Simulation summary

- tausonite (SrTiO3), interstitial Al atom: HSE06 + a hydrogenic model with r2SCAN's band mass (remark: a lower state may be missing; the host's gap is unsure; this method missed its lab check) ε(3+/2+) − Ev 3.33 eV, Ec − ε(3+/2+) 0.00 eV, ε(2+/+) − Ev 3.33 eV, Ec − ε(2+/+) 0.00 eV, ε(+/0) − Ev 3.33 eV, Ec − ε(+/0) 0.00 eV
- Co_i (intralayer) in free-standing monolayer 2H-MoTe2: r2SCAN+rVV10 (remark: such values missed their lab check) ε(2+/+) − Ev -0.58 eV, Ec − ε(2+/+) 1.76 eV, defect level ε(+2/+1) with respect to the vacuum level -5.66 eV, ε(+/0) − Ev 0.15 eV, Ec − ε(+/0) 1.03 eV, defect level ε(+1/0) with respect to the vacuum level -4.93 eV
- hexagonal GaN, Ga-site Rh: G0W0@r2SCAN + r2SCAN relaxation energies (remark: less sure for a partly filled d or f shell; the host's gap may be too narrow; not converged with the cell's size; not checked against measurements) ε(2+/+) − Ev 1.04 eV
- 2H-MoSe2 [P63/mmc], interstitial P: DD-RSH-CAM (remark: a lower state may be missing; this method missed its lab check) ε(0/-) − Ev 0.37 eV, Ec − ε(0/-) 1.01 eV
- InGaZnO4 [P2/m], vacancy of Zn, with its cations ordered, net spin 1 μB at charge -1 and 0 μB at charge -2: HSE (remark: one charge is never the lowest (negative U)) ε(-/2-) − Ev 1.13 eV, Ec − ε(-/2-) 1.89 eV
- zinc-blende GaAs, interstitial O atom: HSE (remark: a lower state may be missing; spin-orbit coupling matters here, and is left out; a charge may not be stable; this method missed its lab check) ε(0/2-) − Ev 1.24 eV, Ec − ε(0/2-) 0.12 eV
- substitutional S on the Sn site in a freestanding puckered SnS monolayer: r2SCAN+rVV10 + SOC (remark: the same atoms are lower as another defect; one charge is never the lowest in HSE06 (negative U); an unsure charge correction; such values missed their lab check) ε(-/2-) − Ev 0.79 eV, Ec − ε(-/2-) 0.99 eV, defect level ε(-1/-2) with respect to the vacuum level -4.17 eV
- 3C-SiC [F-43m, no. 216], interstitial P atom: DD-RSH-CAM (remark: a lower state may be missing; an unsure finite-size correction; the guest may have taken a host atom's site; this method missed its lab check) ε(5+/3+) − Ev 0.71 eV, Ec − ε(5+/3+) 1.73 eV
- wurtzite AlN [P63mc], Ir on Al's site, in its lowest form at each charge: HSE (remark: not checked against measurements) ε(2+/+) − Ev 1.57 eV, linear pressure coefficient of ε(+2/+1) − E_VBM -1 meV/GPa, shift per unit pressure of the (+2/+1) trap depth measured from the conduction band edge, EC − ET 45 meV/GPa
- substitutional O2 on the S site in freestanding single-layer 1T-HfS2: r2SCAN+rVV10 (remark: such values missed their lab check) ε(0/2-) − Ev 1.14 eV, Ec − ε(0/2-) 0.48 eV, defect level ε(0/-2) with respect to the vacuum level -5.57 eV
- an extra Mg atom in organosilicate glass (SiCOH) with one methyl group to each Si, mean over cells' lowest sites: PBEsol on r2SCAN geometries (remark: not checked against measurements; the glass is a bond-switching model) ε(2+/0) − Ev 2.85 eV
- CaF2 [Fm-3m, no. 225], Ca-site Na, energetically preferred configuration in each charge state: DD-r2SCAN (remark: not checked against measurements) ε(0/-) − Ev 3.23 eV, linear pressure coefficient of ε(0/-1) − E_VBM 6 meV/GPa, shift per unit pressure of the (0/-1) trap depth measured from the conduction band edge, EC − ET 65 meV/GPa
- vanadium on Mo's site beside a vacancy of S in free-standing monolayer 2H-MoS2: dielectric-dependent range-separated hybrid r2SCAN (remark: such values missed their lab check) ε(-/2-) − Ev 2.95 eV, Ec − ε(-/2-) -0.20 eV, defect level ε(-1/-2) with respect to the vacuum level -3.71 eV
- intralayer interstitial Se_i in unsupported monolayer InSe: rev-vdW-DF2 (remark: such values missed their lab check) ε(2+/+) − Ev -0.53 eV, Ec − ε(2+/+) 1.99 eV, defect level ε(+2/+1) with respect to the vacuum level -6.69 eV
- beta-MoSi2 [P6_222, no. 180], Si-site Sb: HSE06 + a hydrogenic model with r2SCAN's band mass (remark: an unsure finite-size correction; this method missed its lab check) ε(+/0) − Ev 0.54 eV, Ec − ε(+/0) 0.00 eV
- monoclinic HfO2, interstitial F atom: HSE (remark: a lower state may be missing; the guest may have taken a host atom's site; the host's gap may be too narrow; this method missed its lab check) ε(+/-) − Ev 1.80 eV, Ec − ε(+/-) 3.88 eV
- extra Ga atom in amorphous hydrogenated SiC (SiC:H) containing 42% H, ensemble mean over amorphous models, lowest-energy site in each: r2SCAN+rVV10 on r2SCAN geometries (remark: not checked against measurements; the glass is a bond-switching model) ε(+/0) − Ev 1.13 eV
- substitutional Sb on the Ge site in a freestanding puckered GeS monolayer: r2SCAN+rVV10 (remark: an unsure charge correction; such values missed their lab check) ε(-/2-) − Ev 2.81 eV, Ec − ε(-/2-) -0.83 eV, defect level ε(-1/-2) with respect to the vacuum level -2.52 eV
- α-quartz SiO2 [P3221], Mg on Si's site, net spin 1 μB at charge +1 and 0 μB at charge 0: r²SCAN (remark: it has rearranged away from the named sites; the same atoms are lower as another defect; the spin is unsure; this method missed its lab check) ε(+/0) − Ev 0.49 eV, Ec − ε(+/0) 6.11 eV
- β-Si3N4, Si-site Fe: DD-RSH-CAM (remark: less sure for a partly filled d or f shell; a charge may not be stable; this method missed its lab check) ε(+/0) − Ev 0.40 eV, Ec − ε(+/0) 6.49 eV
- zinc-blende InAs [F-43m], interstitial N: r2SCAN+rVV10 with HSE06 band edges (remark: a lower state may be missing; spin-orbit coupling matters here, and is left out; this method missed its lab check) ε(+/0) − Ev 0.29 eV, Ec − ε(+/0) 0.14 eV
- monoclinic ZrO2 [P2_1/c, no. 14], Zr-site Os, net magnetization 2 μB (q = 0), 1 μB (q = -1): DD-r2SCAN ε(0/-) − Ev 3.93 eV, Ec − ε(0/-) 2.08 eV
- isolated S adatom on an unsupported GaS monolayer: HSE (remark: the same atoms are lower as another defect; such values missed their lab check) ε(+/0) − Ev 0.20 eV, Ec − ε(+/0) 3.04 eV, defect level ε(+1/0) with respect to the vacuum level -6.58 eV
- Ta on W's site in free-standing monolayer 2H-WS2: HSE (remark: such values missed their lab check) ε(0/-) − Ev 0.63 eV, Ec − ε(0/-) 1.73 eV, defect level ε(0/-1) with respect to the vacuum level -5.48 eV
- sinoite (Si2ON2), interstitial Al atom: r2SCAN with HSE06 band edges (remark: a lower state may be missing; the guest may have taken a host atom's site; the host's gap may be too narrow; the carriers probably lie mostly on the host's atoms) ε(+/0) − Ev 3.77 eV, Ec − ε(+/0) 2.84 eV, ε(0/-) − Ev 4.62 eV, Ec − ε(0/-) 2.00 eV, ε(-/2-) − Ev 5.31 eV, Ec − ε(-/2-) 1.30 eV
- ruthenium interstitial in amorphous SiBCN with 8% hydrogen, ensemble mean over amorphous models, lowest-energy site in each: HSE06 on r2SCAN geometries (remark: not checked against measurements; the glass is a bond-switching model; the guest binds to a flaw of the glass in some cells) ε(0/-) − Ev 2.61 eV
- B-Ta2O5, Ta-site La: r2SCAN with HSE06 band edges (remark: less sure for a partly filled d or f shell; the carriers may be the host's own; a charge may not be stable; the host's gap is unsure) ε(4+/2+) − Ev 0.61 eV, Ec − ε(4+/2+) 4.13 eV
- β-Ga2O3 [C2/m, no. 12], O-site N, O site with 3 Ga ligands, mean bond length 1.87 Å, net spin moment 1 μB when the charge is +2 and 0 μB when it is +1, metastable geometry at charge +2: HSE (remark: one charge would lose its carrier to a band) ε(2+/+) − Ev -0.07 eV, Ec − ε(2+/+) 4.28 eV
- HfSiO4 [I41/amd], N on O's site, in its lowest form at each charge: HSE (remark: not checked against measurements) ε(0/-) − Ev 2.61 eV, linear pressure coefficient of ε(0/-1) − E_VBM 4 meV/GPa, shift per unit pressure of the (0/-1) trap depth measured from the conduction band edge, EC − ET 20 meV/GPa
- wurtzite ZnO, interstitial Pt atom: HSE (remark: a lower state may be missing; spin-orbit coupling matters here, and is left out; less sure for a partly filled d or f shell; the host's gap may be too narrow; this method missed its lab check) ε(4+/2+) − Ev 0.60 eV, Ec − ε(4+/2+) 1.95 eV
- O on N's site in free-standing monolayer ZrNCl (β): HSE (remark: a shallow level, mostly set by the cell's size; depends on the cell's size; such values missed their lab check) ε(+/0) − Ev 2.51 eV, Ec − ε(+/0) 0.38 eV, defect level ε(+1/0) with respect to the vacuum level -4.92 eV
- rhombohedral YOF [R-3m, no. 166], interstitial Ta atom: HSE (remark: a lower state may be missing; spin-orbit coupling matters here, and is left out; less sure for a partly filled d or f shell; an unsure finite-size correction; the host's gap may be too narrow; this method missed its lab check) ε(5+/3+) − Ev 2.57 eV, Ec − ε(5+/3+) 4.06 eV